Calculated properties

We ran DFT-HSE06 on a nearest-neighbor Ag(Si)–H(i) pair in Si (charge +1, spin 1/2, about C1 symmetry, nucleus: Si with 3 Si at 2.32 to 2.35 Å and 1 Ag at 2.52 Å, with the most spin) (remark: the isotropic part lacks core polarization) and found that its ²⁹Si A-tensor principal component of least magnitude is -69.6 MHz, its middle principal silicon-29 HFC value by magnitude is -69.8 MHz and its silicon-29 hyperfine interaction along the principal axis of strongest coupling is -190 MHz.